Computed values

SiBr3I adsorbed on Mo/Si-terminated tetragonal MoSi2(110)
functional: optB88-vdW//rev-vdW-DF2
remark: the same calculation in rev-vdW-DF2 missed its lab check on binding energies
harmonic Gibbs free energy of adsorption at 10 Pa and 200 °C: -1.46 eV
harmonic Gibbs free energy of adsorption at 10 Pa and 300 °C: -1.19 eV
harmonic Gibbs free energy of adsorption at 10 Pa and 400 °C: -0.93 eV

Co(iPr-amd)2 adsorbed on Si-terminated CoSi2(111), iPr-amd: N,N'-diisopropylacetamidinate
functional: optB88-vdW//rev-vdW-DF2
remark: the same calculation in rev-vdW-DF2 missed its lab check on binding energies
harmonic Gibbs free energy of adsorption at 10 Pa and 200 °C: -1.01 eV
harmonic Gibbs free energy of adsorption at 10 Pa and 300 °C: -0.64 eV
harmonic Gibbs free energy of adsorption at 10 Pa and 400 °C: -0.26 eV

SiBrCl3 adsorbed on Si-terminated TiSi(210) (axes b < c < a)
functional: r²SCAN+rVV10//rev-vdW-DF2
remark: the same calculation in rev-vdW-DF2 missed its lab check on binding energies
harmonic Gibbs free energy of adsorption at 10 Pa and 200 °C: 0.59 eV
harmonic Gibbs free energy of adsorption at 10 Pa and 300 °C: 0.84 eV
harmonic Gibbs free energy of adsorption at 10 Pa and 400 °C: 1.08 eV

WOCl4 adsorbed on W(110)
functional: RPBE//rev-vdW-DF2
remark: the same calculation in rev-vdW-DF2 missed its lab check on binding energies; some starts fell apart, so it may be short-lived
harmonic Gibbs free energy of adsorption at 10 Pa and 200 °C: -1.30 eV
harmonic Gibbs free energy of adsorption at 10 Pa and 300 °C: -1.02 eV
harmonic Gibbs free energy of adsorption at 10 Pa and 400 °C: -0.74 eV

CH3CH(CH3)CH3 surface species on an Al3Ta(110) slab with aluminum termination
functional: r²SCAN+rVV10//rev-vdW-DF2
remark: the same calculation in rev-vdW-DF2 missed its lab check on binding energies
harmonic Gibbs free energy of adsorption at 10 Pa and 200 °C: 0.75 eV
harmonic Gibbs free energy of adsorption at 10 Pa and 300 °C: 0.96 eV
harmonic Gibbs free energy of adsorption at 10 Pa and 400 °C: 1.17 eV

C2H4/Cu(111) adsorption system
functional: r²SCAN+rVV10//rev-vdW-DF2
remark: the same calculation in rev-vdW-DF2 missed its lab check on binding energies
harmonic Gibbs free energy of adsorption at 10 Pa and 200 °C: 0.47 eV
harmonic Gibbs free energy of adsorption at 10 Pa and 300 °C: 0.69 eV
harmonic Gibbs free energy of adsorption at 10 Pa and 400 °C: 0.91 eV

CH3CCH/Mo(321) adsorption system
functional: rev-vdW-DF2
remark: this method missed its lab check on binding energies
harmonic Gibbs free energy of adsorption at 10 Pa and 200 °C: -2.44 eV
harmonic Gibbs free energy of adsorption at 10 Pa and 300 °C: -2.17 eV
harmonic Gibbs free energy of adsorption at 10 Pa and 400 °C: -1.90 eV

CH2CCH2 adsorbed on N-terminated ε-TaN(10-11)
functional: optB88-vdW//rev-vdW-DF2
remark: the same calculation in rev-vdW-DF2 missed its lab check on binding energies
harmonic Gibbs free energy of adsorption at 10 Pa and 200 °C: -2.04 eV
harmonic Gibbs free energy of adsorption at 10 Pa and 300 °C: -1.76 eV
harmonic Gibbs free energy of adsorption at 10 Pa and 400 °C: -1.48 eV

CH2CHCHCCH2 adsorbed on Si-terminated PtSi(011) (axes b < a < c)
functional: rev-vdW-DF2
remark: this method missed its lab check on binding energies
harmonic Gibbs free energy of adsorption at 10 Pa and 200 °C: -1.45 eV
harmonic Gibbs free energy of adsorption at 10 Pa and 300 °C: -1.16 eV
harmonic Gibbs free energy of adsorption at 10 Pa and 400 °C: -0.87 eV

CO* on mixed Ru/Si-terminated RuSi(110) (CsCl structure)
functional: rev-vdW-DF2
remark: this method missed its lab check on binding energies
harmonic Gibbs free energy of adsorption at 10 Pa and 200 °C: -0.61 eV
harmonic Gibbs free energy of adsorption at 10 Pa and 300 °C: -0.38 eV
harmonic Gibbs free energy of adsorption at 10 Pa and 400 °C: -0.15 eV

CH3F adsorbed on Si-terminated IrSi(011) (axes b < a < c)
functional: rev-vdW-DF2
remark: this method missed its lab check on binding energies
harmonic Gibbs free energy of adsorption at 10 Pa and 200 °C: 0.70 eV
harmonic Gibbs free energy of adsorption at 10 Pa and 300 °C: 0.90 eV
harmonic Gibbs free energy of adsorption at 10 Pa and 400 °C: 1.10 eV

TiI4(ads) on TiSi2(021) (C49 structure, Si termination, a < c < b)
functional: optB88-vdW//rev-vdW-DF2
remark: the same calculation in rev-vdW-DF2 missed its lab check on binding energies; the surface itself rearranges
harmonic Gibbs free energy of adsorption at 10 Pa and 200 °C: -0.50 eV
harmonic Gibbs free energy of adsorption at 10 Pa and 300 °C: -0.22 eV
harmonic Gibbs free energy of adsorption at 10 Pa and 400 °C: 0.07 eV

Al(N(CH3)2)2Cp adsorbed on the Al/Ni-terminated NiAl(110) surface
functional: optB88-vdW//rev-vdW-DF2
remark: the same calculation in rev-vdW-DF2 missed its lab check on binding energies
harmonic Gibbs free energy of adsorption at 10 Pa and 200 °C: -0.91 eV
harmonic Gibbs free energy of adsorption at 10 Pa and 300 °C: -0.57 eV
harmonic Gibbs free energy of adsorption at 10 Pa and 400 °C: -0.23 eV

surface-bound SiH2Br2 on (210)-oriented HfSi (silicon termination, axial lengths b < c < a)
functional: r²SCAN+rVV10//rev-vdW-DF2
remark: the same calculation in rev-vdW-DF2 missed its lab check on binding energies; some starts fell apart, so it may be short-lived
harmonic Gibbs free energy of adsorption at 10 Pa and 200 °C: -0.78 eV
harmonic Gibbs free energy of adsorption at 10 Pa and 300 °C: -0.52 eV
harmonic Gibbs free energy of adsorption at 10 Pa and 400 °C: -0.27 eV

SiH3OH surface species on a Mo3Si(110) slab with silicon termination
functional: optB88-vdW//rev-vdW-DF2
remark: the same calculation in rev-vdW-DF2 missed its lab check on binding energies
harmonic Gibbs free energy of adsorption at 10 Pa and 200 °C: -0.12 eV
harmonic Gibbs free energy of adsorption at 10 Pa and 300 °C: 0.15 eV
harmonic Gibbs free energy of adsorption at 10 Pa and 400 °C: 0.41 eV

BH2OC(CF3)(CHC(CF3)(O)) adsorbed on the Ir(111) surface
functional: r²SCAN+rVV10//rev-vdW-DF2
remark: the same calculation in rev-vdW-DF2 missed its lab check on binding energies; a bond is so stretched that an adsorbate may be little more than its pieces; some starts fell apart, so it may be short-lived
harmonic Gibbs free energy of adsorption at 10 Pa and 200 °C: -1.39 eV
harmonic Gibbs free energy of adsorption at 10 Pa and 300 °C: -1.08 eV
harmonic Gibbs free energy of adsorption at 10 Pa and 400 °C: -0.78 eV

SiH2Cl2 adsorbed on Si-terminated NbSi2(10-12)
functional: r²SCAN+rVV10//rev-vdW-DF2
remark: the same calculation in rev-vdW-DF2 missed its lab check on binding energies; some starts fell apart, so it may be short-lived
harmonic Gibbs free energy of adsorption at 10 Pa and 200 °C: 0.30 eV
harmonic Gibbs free energy of adsorption at 10 Pa and 300 °C: 0.56 eV
harmonic Gibbs free energy of adsorption at 10 Pa and 400 °C: 0.81 eV

cyclic adsorbate CH(SiH3)CHCHCHCH on the silicon-terminated (011) facet of RhSi (MnP-type phase, lattice constants b < a < c)
functional: r²SCAN+rVV10//rev-vdW-DF2
remark: the same calculation in rev-vdW-DF2 missed its lab check on binding energies; a pose with a barely broken bond is lower; some starts fell apart, so it may be short-lived
harmonic Gibbs free energy of adsorption at 10 Pa and 200 °C: -0.62 eV
harmonic Gibbs free energy of adsorption at 10 Pa and 300 °C: -0.30 eV
harmonic Gibbs free energy of adsorption at 10 Pa and 400 °C: 0.01 eV

AlHBr2 adsorbed on Al-terminated Al3Ti(110)
functional: RPBE//rev-vdW-DF2
remark: the same calculation in rev-vdW-DF2 missed its lab check on binding energies
harmonic Gibbs free energy of adsorption at 10 Pa and 200 °C: -0.06 eV
harmonic Gibbs free energy of adsorption at 10 Pa and 300 °C: 0.21 eV
harmonic Gibbs free energy of adsorption at 10 Pa and 400 °C: 0.47 eV

NO adsorbed on the N/Ti termination of TiN(100)
functional: r²SCAN+rVV10//rev-vdW-DF2
remark: the same calculation in rev-vdW-DF2 missed its lab check on binding energies
harmonic Gibbs free energy of adsorption at 10 Pa and 200 °C: -0.83 eV
harmonic Gibbs free energy of adsorption at 10 Pa and 300 °C: -0.57 eV
harmonic Gibbs free energy of adsorption at 10 Pa and 400 °C: -0.32 eV

surface-bound WOCl3 on silicon-terminated tetragonal WSi2(112)
functional: RPBE//rev-vdW-DF2
remark: the same calculation in rev-vdW-DF2 missed its lab check on binding energies; the surface itself rearranges; some starts fell apart, so it may be short-lived
harmonic Gibbs free energy of adsorption at 10 Pa and 200 °C: 0.19 eV
harmonic Gibbs free energy of adsorption at 10 Pa and 300 °C: 0.51 eV
harmonic Gibbs free energy of adsorption at 10 Pa and 400 °C: 0.82 eV

CO adsorbed on the Al/Ir termination of IrAl(110)
functional: optB88-vdW//rev-vdW-DF2
remark: the same calculation in rev-vdW-DF2 missed its lab check on binding energies
harmonic Gibbs free energy of adsorption at 10 Pa and 200 °C: -0.94 eV
harmonic Gibbs free energy of adsorption at 10 Pa and 300 °C: -0.70 eV
harmonic Gibbs free energy of adsorption at 10 Pa and 400 °C: -0.47 eV

CH2CO/Ru(10-15) adsorption system
functional: r²SCAN+rVV10//rev-vdW-DF2
remark: the same calculation in rev-vdW-DF2 missed its lab check on binding energies
harmonic Gibbs free energy of adsorption at 10 Pa and 200 °C: -1.32 eV
harmonic Gibbs free energy of adsorption at 10 Pa and 300 °C: -1.04 eV
harmonic Gibbs free energy of adsorption at 10 Pa and 400 °C: -0.76 eV

TiF4 on Al-terminated gamma-TiAl(110)
functional: optB88-vdW//rev-vdW-DF2
remark: the same calculation in rev-vdW-DF2 missed its lab check on binding energies
harmonic Gibbs free energy of adsorption at 10 Pa and 200 °C: -1.29 eV
harmonic Gibbs free energy of adsorption at 10 Pa and 300 °C: -1.02 eV
harmonic Gibbs free energy of adsorption at 10 Pa and 400 °C: -0.75 eV